| compound | system | functional | remark | result |
|---|---|---|---|---|
| adsorbate-free Si(001)-(2×1) strained biaxially by +1.5% in the surface plane | reaction Ge (adatom) + Si (top layer) → Ge (top layer) + Si (adatom) (an adatom's exchange into the top layer), 2.44 nm² cell | r2SCAN+rVV10 | not checked against measurements; a bare dimer is flat rather than buckled in some state; a spin crossing wasn't calculated; its electronic state is in doubt; on this stretched face a flat dimer may be lower | reaction barrier starting from an intermediate, E_act 1.37 eV; ΔE‡_rev 1.08 eV; ΔE‡_overall, largest rise from any state to a subsequent one 1.37 eV |
| CH₃F adsorbate on CoSi₂(111), Si-terminated | - | detailed balance with unit sticking on optB88-vdW//rev-vdW-DF2 | the same calculation in rev-vdW-DF2 missed its lab check on binding energies | log10 of the rate constant for desorption in s⁻¹ at 200 °C 11.9; log10 of the rate constant for desorption in s⁻¹ at 300 °C 12.1; log10 of the rate constant for desorption in s⁻¹ at 400 °C 12.2 |
| sapphire (Al₂O₃) | V_{O}-Hᵢ pair, charge +1, C2 symmetry, local vibrational mode: the 3rd highest of 3 | RPBE at r2SCAN's lattice | the H fills the vacancy | ν_harm 950 cm-1 |
| aqueous SiF₃-H + H2O reaction (Si-H cleavage) | 3 further explicit waters, in pure water, associative path | r2SCAN-D4/SMD//B3LYP-D4 | this method missed its lab check; no saddle was found, so a constrained structure stands in for it; in ωB97M-V/SMD it lies below a neighboring minimum, so is no barrier from that side | free energy of the Si–O bond-forming transition state TS1 relative to the isolated reactants at 25 °C 21.3 kJ mol⁻¹ |
| platinum substituting for a single silicon atom 3.1 Å beneath the nickel-terminated (100) surface of delta-Ni₂Si | axes b < a < c | BEEF-vdW on rescaled rev-vdW-DF2 geometries | the same calculation in rev-vdW-DF2 missed its lab check on pure metals; a whole plane shifted sideways, so it may depend on the slab's size | E_seg (vs. equivalent site 3.5 Å deep, negative when this site is preferred) -0.12 eV |
| a-InGaZnO (In:Ga:Zn = 1:3:2) | Zn atom (bonded to 5 O at 1.96 to 2.42 Å), defect-free, quenched sample 3 | HSE06 on r2SCAN geometries | such values missed their lab check; a learned potential made the glass | nuclear quadrupole coupling constant C_Q of ⁶⁷Zn 18.7 MHz |
| aniline adsorbed on diamond(100)-(2×1), with one H on each dimer atom | coverage 0.99 per nm², intact | RPBE-D3//r2SCAN+rVV10 | not checked against measurements | binding energy to the surface (negative if bound) -0.47 eV |
| gas-phase dissociation InMe2(iPr) → InMe(iPr) + CH3 | - | r2SCAN-D4//ωB97X-D3(BJ) | not checked against measurements | BDE at 0 K 2.35 eV |